Calculated properties

beta-Si3N4 (P63/m) (at 4 GPa, started as P63) was studied in LDA (remark: doubtful: it includes the strain energy of another functional's geometry), where its H − H(I-43d) equals -59.76 meV/atom.